At the DFT-PBEsol level, Ba5AuZn4 (P4/mmm) shows a volume of 31.3 Å³ per atom. According to MACE-MPA-0 (machine-learned potential), Fe3Sn2 (#166) (biaxially strained by -3% in the (0001) plane) has a volume of 15.5 Å³ per atom. At the PET-OMat-S (machine-learned potential) level, Co2AlCu (#99) shows a volume of 11.8 Å³ per atom. At the PET-OMat-S (machine-learned potential) level, Mo2IrPt5 (#38) (biaxially strained by -2% in the (001) plane) shows a volume of 15.1 Å³ per atom. According to DFT (r2SCAN), BaSrFe2O6 (P4/mmm) has a volume of 11.7 Å³ per atom. According to DFT (r2SCAN), Nb2MoO8 (#35) (biaxially strained by +1% in the (001) plane) has a volume of 14.2 Å³ per atom. At the DFT (r2SCAN) level, Cd3Hg2ZnTe6 (#8) (biaxially strained by -3% in the (001) plane) shows a volume of 33.0 Å³ per atom. According to EAM (force field), W2Mo2Ni (#1) has a volume of 15.2 Å³ per atom. According to DFT (r2SCAN), CGe13Si2 (P3m1) (+2% biaxial strain in the (0001) plane) has a volume of 21.8 Å³ per atom. At the DFT-PBEsol level, BaMg2P2 (I4/mmm) shows a volume of 23.3 Å³ per atom. At the HSEsol level, Mn4SnC2As (#187) (remark: not the ground state; doubtful) shows a volume of 13.2 Å³ per atom. According to DFT (r2SCAN), Sc4CoCu3 (#25) has a volume of 17.1 Å³ per atom.